DFT results

Mn3Co5RuBi3 in Imm2, orthorhombic
functional: MACE-MPA-0 (machine-learned potential)
transverse acoustic velocity vT in polycrystalline form: 2.176 km/s
θD from the mean sound velocity: 296.1 K

Na2MgCdAs2 in P-4m2, tetragonal
functional: DFT (PBEsol)
isotropic shear modulus μ (Hill approximation): 20.35 GPa
aggregate Young's modulus Y (VRH): 51.35 GPa
elastic stiffness c11: 80.63 GPa
elastic stiffness c12: 9.01 GPa
elastic stiffness c13: 19.55 GPa

Cu2ZrS3 in C2/m, monoclinic
functional: DFT (PBEsol)
isotropic shear modulus μ (Hill approximation): 23.89 GPa
aggregate Young's modulus Y (VRH): 63.41 GPa
Voigt-Reuss-Hill Poisson ratio ν_VRH: 0.327
longitudinal wave speed cL in a polycrystal: 4.389 km/s
transverse acoustic velocity vT in polycrystalline form: 2.226 km/s

Hf3CO2 in Immm, orthorhombic, +2% (001) biaxial strain, out-of-plane dimension fixed
functional: CHGNet 0.3.0 (machine-learned potential)
remark: without LO-TO splitting
highest optical phonon frequency at Γ: 593 cm-1

InAl4As2Sb3 in Cm
functional: PET-OMat-S (machine-learned potential)
volume per atom: 28.4 A^3/atom

Y2SiTe in P4/mmm
functional: r2SCAN meta-GGA
remark: without LO-TO splitting
highest optical phonon frequency at Γ: 233 cm-1

Mg2NiO3 in Immm, -1.5% uniaxial strain along [100]
functional: HSE06 hybrid DFT
highest phonon frequency at q = 0 for the cell used in the calculation: 586.7 cm-1
largest on-site spin moment: 1.716 μ_B
total energy per atom referenced to zero strain: 2.095 meV atom⁻¹
uniaxial tensile stress (negative in compression): -4.918 GPa

VPdNi2Ge2 in P4mm, tetragonal
functional: DFT-LDA
mean density of states in a window of roughly ±0.2 eV centred on EF: 0.965 states/eV per atom